Computed values

Compound & System & Method & Remark & Result \\
\hline
non-crystalline In-Zn oxide of metal composition In:Zn = 1:1 & nearest metal to an H on metal at interstitial H (charge -1) & LAK ΔSCF on r2SCAN geometries & not checked against measurements; a learned potential made the glass; without the cell's charged background, about 0.2 eV higher per unit of positive charge; some sites may ionize in a larger cell; some sites include a lasting rearrangement of the glass; most sites probably have a lower form & core-level Zn 2p binding-energy shift (relative to its element's mean in the defect-free film, mean over 10 sites where that is Zn) -0.04 eV; core-level Zn 2p binding-energy shift (relative to its element's mean in the defect-free film, lowest of 10 sites where that is Zn) -0.49 eV; core-level Zn 2p binding-energy shift (relative to its element's mean in the defect-free film, highest of 10 sites where that is Zn) 0.40 eV; core-level Zn 2p binding-energy shift (relative to its element's mean in the defect-free film, mean over the 7 sites where it's bonded to 3 O and 1 H) 0.02 eV; core-level Zn 2p binding-energy shift (relative to its element's mean in the defect-free film, mean over the 3 sites where it's bonded to 4 O and 1 H) -0.17 eV \\
InGaZnO$_4$ (amorphous, low density, 5.53 g/cm³) & Zn atom (neighbours O at 1.90, 1.96, 1.98 and 2.05 Å; nearest metal Zn at 3.07 Å; 2.46 Å from the defect) at interstitial H (charge +1; as a hydroxyl; nearest metals Zn at 2.5 Å, Zn at 2.5 Å, In at 2.8 Å, Zn at 3.4 Å and In at 3.5 Å) & r2SCAN ΔSCF & not checked against measurements; a learned potential made the glass; without the cell's charged background, about 0.2 eV higher per unit of positive charge & core-level Zn 2p binding-energy shift (relative to its element's mean in the defect-free film) 0.04 eV \\